{"compound": "trigonal Rb2AgCoCl6", "space_group": "P-3m1", "method": "PBEsol+U", "remark": "doubtful", "direction-averaged hole mass mh (harmonic mean) [m0]": 3.295}
{"compound": "monoclinic TaSiC2", "space_group": "Cm", "method": "rev-vdW-DF2", "remark": "doubtful: it includes the strain energy of another functional's geometry", "heat of formation [eV per atom]": 0.00}
{"compound": "monoclinic LaY2Ni4Zn2 (010) surface", "space_group": "C2/m", "system": "6.2-Å-thick slab", "method": "PBEsol", "mean density of states in a window of roughly ±0.2 eV centred on EF [states/eV per atom]": 0.696}
{"compound": "monoclinic Ca3Pt8In", "space_group": "Cm", "system": "Sc replacing Ca (ScCa) (next to 4 Ca and 12 Pt), on 1 of 9 sublattice sites", "method": "optB88-vdW", "remark": "doubtful: it includes the strain energy of another functional's geometry", "substitution energy E_sub [eV]": 0.37}